Simulation summary

rev-vdW-DF2 gives dissociation of adsorbed CNH2 into CNH* and H* on Si-terminated Mo5Si3(110) a dTS(N-H), breaking bond of 1.57 Å, a magnitude of the imaginary frequency at the transition state in the rigid-slab approximation of 1109 cm⁻¹, a net charge on the adsorbate at the saddle point (Bader partitioning) of -1.42 e and a zero-point energy correction to the forward activation energy of -0.20 eV.